According to G0W0@r2SCAN (with r2SCAN's spin-orbit coupling added), Na2SnBrCl3 in Imm2, no. 44 has a theoretical minimum direct band gap (G0W0+SOC) of 2.94 eV and a theoretical difference between the direct and fundamental band gaps (G0W0+SOC) of 0.00 eV.